crystal; space group; functional; result
monoclinic InGa2Al2P2As3; Pm, monoclinic; PBEsol; "mean distance from Ga to its 4 nearest neighbours 2.429 Å; mean distance from In to its 4 nearest neighbours 2.558 Å"
monoclinic InGa2AlP3As; Cm, monoclinic; PBE; "mean distance from Ga to its 4 nearest neighbours 2.420 Å; mean distance from In to its 4 nearest neighbours 2.559 Å"
monoclinic In4Ga2Al3Sb3As6; Cm, monoclinic; PBEsol; "mean distance from Ga to its 4 nearest neighbours 2.518 Å; mean distance from In to its 4 nearest neighbours 2.672 Å"
monoclinic Ga5AsSb4; Cm, monoclinic; r²SCAN; mean distance from Ga to its 4 nearest neighbours 2.617 Å
BaSrAl7Ga; Cm; PBE; "mean distance from Ga to its 4 nearest neighbours 2.681 Å; mean distance from Al to its 4 nearest neighbours 2.698 Å"
monoclinic In2GaN3; Cm, monoclinic; PBE; mean distance from Ga to its 4 nearest neighbours 2.002 Å
AlGaB2N4; Amm2; PBEsol; mean distance from Ga to its 4 nearest neighbours 1.887 Å
AlGa3PAs2Sb; Cm; PBEsol; "mean distance from Ga to its 4 nearest neighbours 2.485 Å; mean distance from Al to its 4 nearest neighbours 2.464 Å"
monoclinic In3Ga3Al4Sb10; Pm, monoclinic; PBEsol; "mean distance from Ga to its 4 nearest neighbours 2.658 Å; mean distance from In to its 4 nearest neighbours 2.790 Å"
AlGa3TeSeS2; P1; PBEsol; mean distance from Ga to its 4 nearest neighbours 2.459 Å
InAl2Ga3N6; Cm; PBE; "mean distance from Ga to its 4 nearest neighbours 1.987 Å; mean distance from Al to its 4 nearest neighbours 1.917 Å"
monoclinic Ga4PSb3; Cm, monoclinic; PBEsol; mean distance from Ga to its 4 nearest neighbours 2.577 Å